| formula | system | theory | remark | result |
|---|---|---|---|---|
| silicon (100) surface in the 2×1 reconstruction with one hydrogen atom bonded to each dimer atom | Cl atom (bonded to Al; one of 3 alike) of intact adsorbed AlCl3, adsorbed at an areal density of 0.85/nm² | r2SCAN+rVV10 | - | bond length Cl-Al 2.10 Å; height above the adsorbate-free surface's top heavy atom 2.1 Å |
| AlN(10$\bar{1}$0) (clean surface) | Cl atom (bonded to Al of the surface) of the adsorbed product of the step MoO2Cl2 → MoO2Cl* + Cl*, adsorbed at an areal density of 1.08/nm² | r2SCAN+rVV10 | the product may have lower forms | bond length Cl-Al (to the surface) 2.17 Å; height above the adsorbate-free surface's top heavy atom 2.1 Å |
| TiN(111), with a full layer of O in the places of the next N, and H on one O in three | Cl atom (bonded to Al; accepting an H bond from O) of intact adsorbed AlMe2Cl, coverage 1.08 per nm² | r2SCAN+rVV10 | an idealized termination | bond length Cl-Al 2.22 Å; hydrogen-bond length from H to its acceptor (accepted from O) 1.93 Å; height above the adsorbate-free surface's top heavy atom 2.7 Å |
| amorphous SiO$_2$ surface with Si-CH$_3$ species at an areal density of 4.1 nm⁻² | Cl atom (bonded to Al) of intact adsorbed AlMe2Cl, adsorbed at an areal density of 0.69/nm² | r2SCAN+rVV10 | one small patch, and a learned potential made the glass | bond length Cl-Al 2.17 Å; height above the adsorbate-free surface's top heavy atom 1.4 Å |